Computed values

Crystal  Space group  Case  Theory  Remark  Result
Pb2CGe  R3m  (11-20) surface, 6.1 Å film  PBEsol  -  work function Φ 3.35 eV
tetragonal KNa2NiO2  I4/mmm, no. 139  nickel-site tin, 1 in 5  r2SCAN  doubtful: the cells may be in different spin or electronic states, so their differences needn't come from the stated change  electronic DOS in a window of about ±0.4 eV centered on the Fermi energy 0.093 states/eV per atom; near-E_F spin polarization -91.47 %; largest on-site spin moment 0.865 μB
Ba2NiP  R3m  (11-20) surface, 6.1 Å film  r2SCAN  doubtful: it includes the strain energy of another functional's geometry  surface energy γ 0.47 J m-2
Cd7Se5Te2  I-4m2  neutral Se vacancy (site 2 of 3), 28-atom cell, from the pure elements  PBEsol  doubtful: the cell's symmetry or starting geometry may have kept it from a lower structure  defect formation energy 2.62 eV
monoclinic PdAu2Sn4  C2/m, no. 12  (010) surface, 10.4 Å film  HSE12s  -  electronic DOS in a window of about ±0.2 eV centered on the Fermi energy 0.378 states/eV per atom
monoclinic Sr6AuN  C2/m, no. 12  -  HISS  -  electronic DOS in a window of about ±0.4 eV centered on the Fermi energy 0.604 states/eV per atom
hexagonal ZrTaW4  P63mc, no. 186  -  HSE06  -  theoretical energy gap 0.00 eV
monoclinic Sn2SSe3  Cm, no. 8  isolated sheet, 2 layers  GW (G0W0@PBE)  -  theoretical energy gap 1.71 eV
tetragonal Mg4ZrAg5  P4/mmm, no. 123  (110) surface, 4.5 Å film  LDA  -  work function Φ 3.92 eV
orthorhombic TaIrSi  Pnma, no. 62  neutral iridium monovacancy, 24-atom cell  r2SCAN  -  electronic DOS in a window of about ±0.4 eV centered on the Fermi energy 0.361 states/eV per atom
SrMgHfPt2  I-4m2  -  LDA  -  electronic DOS in a window of about ±0.2 eV centered on the Fermi energy 0.634 states/eV per atom
orthorhombic CaTi2O4  Cmcm, no. 63  titanium-site lithium, 1 in 12  r2SCAN  -  electronic DOS in a window of about ±0.4 eV centered on the Fermi energy 0.337 states/eV per atom